Calculated properties

| Compound | Space group | System | Theory | Result |
|---|---|---|---|---|
| rhombohedral sodium hexafluoroarsenate(V) | - | (10-14) slab, terminated by F over F | DFT (r2SCAN) | outward relaxation of surface F atoms relative to the slab center 0.04 Å |
| tetradymite-type Sb2SeTe2 | R-3m | nitrogen substitutional on tellurium (N_Te), in the growth that favours it most | r2SCAN+rVV10 with HSE06 band edges | E_f(q = 0, EF = E_VBM) 2.72 eV; E_f(q = -1, EF = E_VBM) 2.72 eV |